- C14 Laves phase Ru2Zr: DFT (r2SCAN) small-sphere absorption in water over the 400–700 nm range 8.9 μm²/μm³, small-sphere absorption in water over the 700–1350 nm range 2.6 μm²/μm³
- AgNa2SbCl6 (R3, No. 146): r2SCAN+rVV10 m_e* in the ab plane 1.2 m_0, conduction-band effective mass along c 0.65 m_0
- ZnCuF6 (P-31c, No. 163): DFT (r2SCAN) n(Cu 3d) per atom summed over filled states 8.6, occupied Cu 3d band center relative to the Fermi level -3.95 eV, n(Zn 3d) per atom summed over filled states 9.8, occupied Zn 3d band center relative to the Fermi level -4.06 eV, n(F 2p) per atom summed over filled states 5.6, occupied F 2p band center relative to the Fermi level -2.37 eV
- Pd2La5Ge5 (C2/m, No. 12): DFT (r2SCAN) interband contribution to ε_2 at 3 eV 13, interband contribution to ε_2 at 5 eV 8.4
- C14H14N2O4S (P-1, No. 2): hybrid DFT (HSE06) theoretical E_g (direct) 2.82 eV, theoretical E_g^SOC 2.78 eV
- CaLaPd4Sn2 (P-6m2): DFT (r2SCAN) cell volume per atom 21.4 A^3/atom
- Na3CrP2O8 (C2/m, No. 12): r2SCAN+U V_zz at the Cr nucleus -1.76 ×10²¹ V/m², quadrupole asymmetry parameter for chromium 0.33, magnitude of e²qQ/h at the Cr site 6.39 MHz, position of the highest-frequency peak in the chromium NQR spectrum 3.25 MHz, V_zz at the P nucleus -2.16 ×10²¹ V/m², quadrupole asymmetry parameter for phosphorus 0.20
- AlZr4PN2 (P-6m2, No. 187): DFT (r2SCAN) V_zz at the Al nucleus -5.21 ×10²¹ V/m², quadrupole asymmetry parameter for aluminum 0.00, magnitude of e²qQ/h at the Al site 18.5 MHz, position of the highest-frequency peak in the aluminum NQR spectrum 5.54 MHz, V_zz at the P nucleus -0.16 ×10²¹ V/m², quadrupole asymmetry parameter for phosphorus 0.00